First-principles data

## P vacancy with added H near the interface of Al2O3 on In-terminated InP(001), 2.0 Å into the InP from interface 1, its upper cation-terminated (001) face against Al2O3
r²SCAN results
remark: one site in one model; shallow levels aren't counted; the passivant doesn't stay bonded at the defect; includes a wider rearrangement of the stack; its depth differs with its charge
stable charge with the Fermi level at the VBM of InP: 2 e
stable charge with the Fermi level at the CBM of InP: 0.00 e